GaRhRuTa (I4̄m2) / HISS / computed band gap 0.00 eV
Nb₂Te (C2/m), substitutional I on the Te site (I_Te) (site 2 of 2), substituted fraction x = 1/12 / SevenNet-l3i5 (machine-learned potential) / substitution energy 0.70 eV
Sr2Rh4NiSb3 (C222), Ag substituting for Rh (site 2 of 3), 1 in 12 / r2SCAN+rVV10 (remark: doubtful: it includes the strain energy of another functional's geometry) / substitution energy 1.19 eV
Fe₃Ga, (101̄0)-oriented slab, ≈13-Å-thick layer / HSE06 (remark: doubtful) / work function 4.49 eV
GeO₈Sc₄ (C2/m) / GGA-PBEsol / computed band gap 3.40 eV
O₄SnSr₂ (Cmce), substitutional In on the Sn site (In_Sn), substituted fraction x = 1/4 / r2SCAN+rVV10 / net spin moment of the cell 1 μB / largest spin moment on one atom 0.226 μB
AlAs₆In₅ (P1̄), neutral In on the Al site (In_Al), periodic cell with 48 atoms / r²SCAN / density of states within about 0.4 eV of the Fermi level 0.469 states/eV per atom
WPt5 (R32), neutral Pt-on-W antisite, 24-atom cell / HSE06 / density of states within about 0.4 eV of the Fermi level 0.688 states/eV per atom
cubic CZr, substitutional Br on the C site (Br_C), substituted fraction x = 1/16 / r²SCAN / density of states within about 0.4 eV of the Fermi level 0.211 states/eV per atom
Ca₂CrO₆Sb (P2₁/c), (010) face, 8.3 Å thin film / r²SCAN / magnetic moment 0.17 μB/atom
kesterite Ag₂GeSe₄Zn, substitutional Sn on the Ge site (Sn_Ge), substituted fraction x = 1/5 / LC-ωPBE / computed widest gap near the Fermi level 6.098 eV / computed gap between filled and empty levels 6.098 eV
full-Heusler AuBa₂Sb, neutral vacancy on the Sb sublattice (V_Sb), periodic cell with 32 atoms / r²SCAN (remark: doubtful) / net spin moment of the cell 0.234 μB / largest spin moment on one atom 0.015 μB